Calculated properties

When cubic Laves phase CaPd2 is calculated with DFT (PBE), the D(E) averaged from about 0.2 eV below to about 0.2 eV above EF is 0.583 states/eV per atom.
When Mn2Au (space group Cmcm) is calculated with WC, the net magnetic moment μ is 0.00 Bohr magnetons per atom.